DFT (r2SCAN) gives Al3 Sc1 (Pm-3m) (Cu3Au-type (L1_2) structure, compressive loading along [110], other stress components fully relaxed) a deformation energy (12% compressive strain) of 220.8 meV/atom, a deformation energy (14% compressive strain) of 320.8 meV/atom and a deformation energy (16% compressive strain) of 448.4 meV/atom.
DFT (r2SCAN) gives Al2 Mg1 O4 (Fd-3m) (spinel lattice, stretched along [110], with transverse and shear stresses relaxed) (remark: past the first instability in r2SCAN) a strain energy at 32.5% tensile strain of 386.0 meV/atom, a strain energy at 35% tensile strain of 425.3 meV/atom, a strain energy at 37.5% tensile strain of 464.2 meV/atom and a strain energy at 40% tensile strain of 502.4 meV/atom.
DFT (r2SCAN) predicts that an ordered alloy with B on 1 of 8 In sites in In1 P1 (F-43m) (F-43m In7BP8 cell, zero net charge, [111] tensile loading, transverse and shear stresses relaxed) (remark: the structure may change to another form before the highest stress) has a strain energy at 20.3% tensile strain of 182.2 meV/atom, a strain energy at 21.4% tensile strain of 198.4 meV/atom, a strain energy at 22.8% tensile strain of 220.6 meV/atom and a strain energy at 25.3% tensile strain of 257.4 meV/atom.
DFT (r2SCAN) predicts that an ordered alloy with Os on 1 of 16 Mo sites in Mo (Im-3m) (Mo15Os (Pm-3m), neutral cell, [100] uniaxial tension with lateral and shear stresses relaxed) has a strain energy at 12.5% tensile strain of 211.9 meV/atom, a strain energy at 13.8% tensile strain of 243.6 meV/atom and a strain energy at 15% tensile strain of 273.5 meV/atom.
DFT (r2SCAN) gives InAs (F-43m) (in uniaxial strain normal to (100), lateral lattice held) a strain energy at 36% tensile strain of 654.2 meV/atom, a strain energy at 39% tensile strain of 736.6 meV/atom, a strain energy at 42% tensile strain of 818.6 meV/atom and a strain energy at 45% tensile strain of 899.7 meV/atom.
DFT (r2SCAN) gives Ru (Fm-3m) (under uniaxial tension along [210], all other stress components relaxed) (remark: past the first instability in r2SCAN) a strain energy at 7.5% tensile strain of 88.3 meV/atom, a strain energy at 10% tensile strain of 149.9 meV/atom, a strain energy at 12.5% tensile strain of 222.0 meV/atom, a strain energy at 15% tensile strain of 300.7 meV/atom, a strain energy at 16.1% tensile strain of 336.3 meV/atom and a strain energy at 17.5% tensile strain of 381.3 meV/atom.
DFT (r2SCAN) predicts that SiO2 (P41212) (α-cristobalite structure, in tension along [001], other stresses relaxed) (remark: past the first instability in r2SCAN) has a strain energy at 5% tensile strain of 4.8 meV/atom, a strain energy at 7.5% tensile strain of 11.0 meV/atom, a strain energy at 10% tensile strain of 19.8 meV/atom, a strain energy at 12.5% tensile strain of 31.4 meV/atom, a strain energy at 15% tensile strain of 46.1 meV/atom and a strain energy at 15.6% tensile strain of 50.6 meV/atom.
DFT (r2SCAN) predicts that Ge1 Te1 (R3m) (polar rhombohedral structure, in biaxial tension in (0001), equal strains in the plane, free along its normal) (remark: past the first instability in r2SCAN) has a strain energy Es at biaxial strain ε = 4% of 24.2 meV/atom, a strain energy Es at biaxial strain ε = 6% of 52.3 meV/atom, a strain energy Es at biaxial strain ε = 8% of 89.2 meV/atom, a strain energy Es at biaxial strain ε = 10% of 133.7 meV/atom, a strain energy Es at biaxial strain ε = 12% of 184.5 meV/atom and a strain energy Es at biaxial strain ε = 14% of 240.0 meV/atom.
DFT (r2SCAN) gives B1 P1 (F-43m) (shear plane (111), shear direction [-1-12], remaining stresses zero) a strain energy at 21% shear strain of 276.0 meV/atom, a strain energy at 24.5% shear strain of 372.6 meV/atom, a strain energy at 26.2% shear strain of 423.8 meV/atom, a strain energy at 28% shear strain of 474.7 meV/atom and a strain energy at 31.5% shear strain of 560.6 meV/atom.
DFT (r2SCAN) gives Cu (Fm-3m) (uniaxial strain ⊥ (100), zero transverse strain) (remark: past the first instability in r2SCAN) a strain energy at 15% tensile strain of 124.4 meV/atom.
DFT (r2SCAN) predicts that Mo5 Si3 (I4/mcm) (W5Si3-type, (110)[1-11] shear, other stress components relaxed) has a strain energy at 1.4% shear strain of 1.2 meV/atom, a strain energy at 3.5% shear strain of 7.3 meV/atom, a strain energy at 7% shear strain of 28.7 meV/atom, a strain energy at 10.5% shear strain of 62.5 meV/atom, a strain energy at 14% shear strain of 106.3 meV/atom and a strain energy at 17.5% shear strain of 157.0 meV/atom.
DFT (PBEsol) predicts that Co (P63/mmc) (under uniaxial tension along [10-10], all other stress components relaxed) (remark: past the first instability in PBEsol) has a strain energy at 27.5% tensile strain of 392.7 meV/atom and a strain energy at 30% tensile strain of 435.8 meV/atom.
DFT (r2SCAN) gives Ir1 Si1 (Pnma) (MnP-type phase, lattice parameters b < a < c, shear deformation in the (001)[010] system with relaxation of the other stresses) a strain energy at 14% shear strain of 112.0 meV/atom and a strain energy at 17.5% shear strain of 157.2 meV/atom.
DFT (r2SCAN) gives an ordered alloy with Te on 1 of 16 Si sites in Si (Fd-3m) (R3m Si15Te cell, zero net charge, [111] tensile loading, transverse and shear stresses relaxed) (remark: the cell distorts with no load, and only one orientation of that was followed; a metastable form, as the cell has a lower one with no load) a strain energy at 15% tensile strain of 182.9 meV/atom, a strain energy at 16.2% tensile strain of 208.0 meV/atom, a strain energy at 16.9% tensile strain of 220.5 meV/atom, a strain energy at 17.2% tensile strain of 226.6 meV/atom and a strain energy at 17.5% tensile strain of 232.4 meV/atom.
DFT (r2SCAN) predicts that In1 Sb1 (F-43m) (shear plane (111), shear direction [11-2], remaining stresses zero) has a strain energy at 21% shear strain of 69.1 meV/atom, a strain energy at 24.5% shear strain of 89.7 meV/atom, a strain energy at 28% shear strain of 111.5 meV/atom, a strain energy at 31.5% shear strain of 133.8 meV/atom, a strain energy at 35% shear strain of 156.2 meV/atom and a strain energy at 38.5% shear strain of 177.9 meV/atom.
DFT (r2SCAN) gives Al1 As1 (F-43m) (shear plane (001), shear direction [100], remaining stresses zero) a strain energy at 21% shear strain of 180.4 meV/atom, a strain energy at 24.5% shear strain of 242.7 meV/atom, a strain energy at 28% shear strain of 310.7 meV/atom, a strain energy at 31.5% shear strain of 384.3 meV/atom, a strain energy at 35% shear strain of 458.4 meV/atom and a strain energy at 38.5% shear strain of 557.0 meV/atom.